Sr3Au/amorphous ZrO2 interface by r2SCAN (remark: a learned potential made the glass) => work function of the parted electrode 2.60 eV